formula & case & theory & remark & ΔBE (Ta 4f, Fermi-referenced solid minus vacuum-referenced TaF5 gas) [eV] & Ta 4f core-level shift relative to the mean binding energy inside the electrode [eV] \\
\hline
a-SiO2 between two TaN(001) contacts (4.0 extra O/nm²) & Ta atom (bonded to 6 N at 2.15 to 2.23 Å and 1 Ta at 2.73 Å; 2.3 Å into the electrode from the electrode's outer plane) in a stack & r2SCAN ΔSCF & atoms' shifts narrowly missed their lab check; one small model of the interface & -12.03 & -0.21 \\